| compound | symmetry | system | theory | effective mass of electrons [m₀] | expt. |
|---|---|---|---|---|---|
| pseudowollastonite-type BaGeO<sub>3</sub> | - | carriers: electrons | HSE06 with spin-orbit coupling where it matters, over all directions | 0.46 | - |
| SiC | P6<sub>3</sub>, no. 173 | - | r2SCAN, without spin-orbit coupling, over all directions | 0.38 | SiC (phase not stated): electron mass 0.6 m_e |
| BaGa<sub>4</sub>O<sub>7</sub> | P312, no. 149 | - | HSE06 with spin-orbit coupling where it matters, over all directions | 0.33 | - |
| Ba2SiS4 | P21/m | - | r2SCAN+rVV10, without spin-orbit coupling, over all directions | 1.01 | - |
| K<sub>2</sub>Ba<sub>2</sub>MgHf<sub>2</sub>O<sub>5</sub>F<sub>6</sub> | P4/nmm, no. 129 | - | r2SCAN+rVV10 | 0.60 | - |
| BeTe | P6<sub>3</sub>mc, no. 186 | - | r2SCAN+rVV10 | 0.40 | - |
| AgBeAlTe<sub>3</sub> | P2<sub>1</sub>, no. 4 | - | r2SCAN+rVV10, without spin-orbit coupling, over all directions | 0.52 | - |
| LiCuAl<sub>2</sub>S<sub>4</sub> | P2<sub>1</sub>, no. 4 | - | r2SCAN, without spin-orbit coupling, over all directions | 0.36 | - |
| InAlO3 | C2/m | - | HSE06 with spin-orbit coupling where it matters, over all directions | 0.33 | - |
| Li<sub>2</sub>BaGeS<sub>4</sub> | I-42m, no. 121 | - | r2SCAN, without spin-orbit coupling, over all directions | 0.46 | - |
| Mg<sub>4</sub>Zn<sub>3</sub>O<sub>7</sub> | I4/mmm, no. 139 | - | r2SCAN, without spin-orbit coupling, over all directions | 0.30 | - |
| orthorhombic perovskite BiInO<sub>3</sub> | Pna2<sub>1</sub>, no. 33 | - | r2SCAN, without spin-orbit coupling, over all directions | 1.22 | - |
| CaScAl<sub>3</sub>O<sub>7</sub> | P2<sub>1</sub>/c, no. 14 | - | HSE06 with spin-orbit coupling where it matters, over all directions | 0.52 | - |
| In4Hf3O12 | P-1 | carriers: electrons | HSE06 with spin-orbit coupling where it matters, over all directions | 0.36 | - |
| BN | R3m, no. 160 | - | r2SCAN+rVV10, without spin-orbit coupling, over all directions | 0.49 | - |
| CrVO4-type InPO<sub>4</sub> | Cmcm, no. 63 | - | HSE06 with spin-orbit coupling where it matters, over all directions | 0.39 | - |